Simulation summary

We ran rSCAN on Zn_Tl in Li2MgTl [Fm-3m] (25% Zn) (remark: doubtful) and found that its average DOS within approximately ±0.4 eV of the Fermi level is 0.334 states/eV per atom.